crystal & case & theory & remark & result \\
\hline
W substituting for Ru at the Σ7 (321)[-111] symmetric tilt grain boundary in CsCl-type RuAl & substituting on the most compressed Ru site, one solute atom per 1.00 nm² & DFT (r2SCAN) & not checked against measurements & energy change on moving the solute from a substitutional site in bulk RuAl to the segregation site -0.33 eV \\
Ti replacing Al at the coincidence heterointerface of RuAl(110) and the N-terminated (111) face of TiN & interfacial solute density of one atom per 1.64 nm², 13:21 surface cells in coincidence at 11.3°, TiN side strained by 1.7% and -1.2% & DFT (r2SCAN) & not checked against measurements; an idealized interface, with no sites tried inside the TiN & ΔE$_{seg}$ for the lowest-energy segregation site, bulk RuAl substitutional reference (negative = attractive) -0.80 eV \\
Si replacing Ru at the coincidence interface of RuAl(110) with O-terminated α-quartz SiO$_{2}$(0001) & solute substitution for Ru at a distance of 2.4 Å from the interface plane, one solute per 1.26 nm², 10:6 surface-cell coincidence, 0° rotation, strain on SiO$_{2}$ 1.1% and -1% & DFT (r2SCAN) & not checked against measurements; an idealized interface, with no sites tried inside the SiO2; the partner has distorted; may not be fully relaxed; the host has moments that may be an artifact; the interface was relaxed in a higher electronic state & energy change on moving the solute from a substitutional site in bulk RuAl to the segregation site -2.80 eV \\